Ag3CsS2 (space group C2/m, monoclinic); r2SCAN+rVV10; calculated density: 6.08 g/cm^3; energy relative to competing phases: -16 meV atom⁻¹; cohesive energy of the solid: 3.25 eV/atom
CN2Pb (space group Pnma, orthorhombic); r2SCAN+rVV10; calculated density: 6.61 g/cm^3; energy relative to competing phases: 53 meV atom⁻¹; cohesive energy of the solid: 5.07 eV/atom [lab value: density 6.6 g/cm³ (293 K)]